Simulation summary

* Al diffusion along the coincidence interface of Ru(0001) with Si-terminated 3C-SiC(111), 4:3 lattice match, 30° rotation, strains of 1.4% and 1.4% in SiC: RPBE (remark: the same calculation in r2SCAN missed its lab check; an idealized interface; metastable, as the host can rebuild around the defect) interstitial or interstitialcy Al defect energy, with the most stable Al state there as zero 2.91 eV